DFT results

| Formula | Symmetry | Case | Theory | Remark | Result |
|---|---|---|---|---|---|
| Au | Fm3̄m, #225 | Zr at a substitutional site, 1-in-27 replacement | MN15-L | - | density of states within about 0.4 eV of the Fermi level 0.365 states/eV per atom |
| TaW3S5Se3 | P1 | - | r²SCAN+D3(BJ) | - | density of states within about 0.4 eV of the Fermi level 0.243 states/eV per atom |
| MgFeCr3AlO8 | R3m | F substituting for O (next to 3 Cr and 1 Fe), 1 in 16 | BLYP | not the ground state | density of states within about 0.4 eV of the Fermi level 0.261 states/eV per atom; spin polarisation near the Fermi level -80.60 %; net spin moment of the cell 25.04 μB; largest spin moment on one atom 3.433 μB |
| Cu₂GeS₃ | Imm2, #44 | Br on the S site (next to 2 Cu and 2 Ge), 1-in-15 replacement | DFT-HSE06 | - | density of states within about 0.4 eV of the Fermi level 0.101 states/eV per atom |
| Ta2WVS8 | P3m1 | - | r²SCAN+D3(BJ) | - | density of states within about 0.4 eV of the Fermi level 0.309 states/eV per atom; spin polarisation near the Fermi level -25.95 %; largest spin moment on one atom 1.006 μB |
| AgAu3Cu2Sn2 | Pm | - | DFT-PBEsol | - | density of states within about 0.4 eV of the Fermi level 0.327 states/eV per atom |
| HfCoGe₂ | P4/nmm, #129 | - | BLYP | - | density of states within about 0.4 eV of the Fermi level 0.614 states/eV per atom |
| La₂ScPdO₆ | C2/m, #12 | neutral H at an interstitial site, 30 atoms per supercell | DFT-r2SCAN | doubtful: the average over energy may be far from the value at the Fermi level itself, and can even change the other way | density of states within about 0.4 eV of the Fermi level 0.167 states/eV per atom |
| Zr₃Pd₂Al | P4/mmm, #123 | Hf on the Zr site (next to 4 Al, 4 Pd and 4 Zr), 1-in-12 replacement | r²SCAN+SOC | - | density of states within about 0.4 eV of the Fermi level 0.855 states/eV per atom |
| Mg₇In | C2/m, #12 | neutral interstitial In, 32 atoms per supercell | DFT (LDA) | - | density of states within about 0.4 eV of the Fermi level 0.393 states/eV per atom |
| Mn₂AlB₂ MAB phase | Cmmm, #65 | N on the B site, 1-in-10 replacement | DFT-PBEsol | - | density of states within about 0.4 eV of the Fermi level 0.641 states/eV per atom; spin polarisation near the Fermi level 26.00 %; net spin moment of the cell 6.065 μB; largest spin moment on one atom 0.824 μB |
| Pt3Al | I4/mcm | - | TM | - | density of states within about 0.4 eV of the Fermi level 0.505 states/eV per atom |
| TaNi₅ | P1̄, #2 | - | DFT-r2SCAN | - | density of states within about 0.4 eV of the Fermi level 0.884 states/eV per atom |
| In6GaTe4Se3 | Cm | neutral In vacancy (site 3 of 6), 42-atom cell | optB88-vdW | - | density of states within about 0.4 eV of the Fermi level 0.367 states/eV per atom |
| Mg₆Ir | Cmcm, #63 | neutral Ir antisite on the Mg site (next to 2 Ir and 7 Mg), 42 atoms per supercell | DFT-HSE06 | - | density of states within about 0.4 eV of the Fermi level 0.375 states/eV per atom |
| Ru2Co3NiAl6 | Pmmm | - | DFT-PBEsol | - | density of states within about 0.4 eV of the Fermi level 0.475 states/eV per atom |
| La6SnBi | P4/mmm | In substituting for Sn, 1 in 4 | BEEF-vdW | - | density of states within about 0.4 eV of the Fermi level 1.342 states/eV per atom |
| Zr5IrGa2 | I4/mmm | - | mBEEF | - | density of states within about 0.4 eV of the Fermi level 0.856 states/eV per atom |
| Ti₅Ge₃O | P6₃/mcm, #193 | neutral O vacancy, 36 atoms per supercell | DFT-HSE06 | - | density of states within about 0.4 eV of the Fermi level 0.409 states/eV per atom |
| ScNi₂Al₃ | P6₃/mmc, #194 | - | DFT-HSE06 | - | density of states within about 0.4 eV of the Fermi level 0.294 states/eV per atom |
| NpAl2 | Fd-3m | Sr substituting for Np, 12.5% Sr | optB86b-vdW | - | density of states within about 0.4 eV of the Fermi level 1.754 states/eV per atom; spin polarisation near the Fermi level 66.96 %; net spin moment of the cell 29.55 μB; largest spin moment on one atom 3.883 μB |
| La₂GaSi₃ | Fmmm, #69 | K on the La site (next to 4 Ga and 8 Si), 12.5% K doping | r²SCAN+SOC | - | density of states within about 0.4 eV of the Fermi level 0.493 states/eV per atom |
| YGa₃Al₂ | P3̄m1, #164 | - | r²SCAN-L | - | density of states within about 0.4 eV of the Fermi level 0.249 states/eV per atom |
| Heusler NbRu₂Al | - | Sb on the Ru site, 6.25% Sb doping | DFT-r2SCAN | - | density of states within about 0.4 eV of the Fermi level 0.440 states/eV per atom |